First-principles data

Formula; Space group; Theory; Remark; Formation energy [eV per atom]
GeSn2; I-4m2; DFT (PBEsol); -; 0.03
Sr2ZrRuO6; I4/m; AM05; doubtful: it includes the strain energy of another functional's geometry; -2.63